{"compound": "ThCr2Si2-type BaRh2As2", "space_group": "I4/mmm", "system": "silicon atom occupying an arsenic lattice site, 1 in 10", "method": "PBEsol", "DOS within ~0.4 eV of EF [states/eV per atom]": 0.608}